Computed values

| Crystal | Space group | Case | Theory | Remark | E_f [eV/atom] | observed |
|---|---|---|---|---|---|---|
| orthorhombic AlCr | Imma, No. 74 | - | hybrid DFT (HSE06) | doubtful: it includes the strain energy of another functional's geometry | 0.4 | - |
| LaScCu4 | P6/mmm | - | DFT (r2SCAN) | - | -0.2 | - |
| TiVRuSi2 | Pmc21 | - | DFT (PBEsol) | - | -0.7 | - |
| HfVZrCrN4 | Pmm2 | - | DFT (r2SCAN) | - | -1.5 | - |
| MgY2Au | P4/mmm | - | DFT (PBEsol) | - | -0.5 | - |
| monoclinic C3Si4Sn3 | Cm, No. 8 | - | OFR2 | doubtful: it includes the strain energy of another functional's geometry | 0.3 | - |
| trigonal Cl2PRh | P3m1, No. 156 | - | rVV10 | - | -0.9 | - |
| orthorhombic Ni4Si4Ti2Zr | Immm, No. 71 | - | vdW-DF-cx | doubtful: it includes the strain energy of another functional's geometry | -0.9 | - |
| orthorhombic BCuSTe | I212121, No. 24 | - | SOGGA | - | -0.1 | - |
| rhombohedral Ba2Nb2O8Pb | R-3m, No. 166 | - | DFT (PBEsol) | - | -2.6 | - |
| Fe2P | Pnma | - | PET-OMat-S (machine-learned potential) | - | -0.5 | Fe2P (P-62m): formation enthalpy = -160.2 kJ/mol (298 K) |
| rhombohedral MnO8Pt3 | R-3m, No. 166 | two-dimensional crystal, layer count 1 | rVV10 | not the ground state | -0.8 | - |
| triclinic Al4AsB2N2P3 | P1, No. 1 | - | DFT (PBEsol) | - | -0.6 | - |
| monoclinic CdN3TaZn | C2/m, No. 12 | - | PET-OMAD-S (machine-learned potential) | - | -0.3 | - |
| monoclinic HfSe3Te3Zr2 | Cm, No. 8 | two-dimensional crystal, layer count 1 | optB86b-vdW | doubtful: it includes the strain energy of another functional's geometry | -1.0 | - |
| monoclinic AlCd2Ir2Sn3 | Cm, No. 8 | - | vdW-DF-C09 | doubtful: it includes the strain energy of another functional's geometry | -0.2 | - |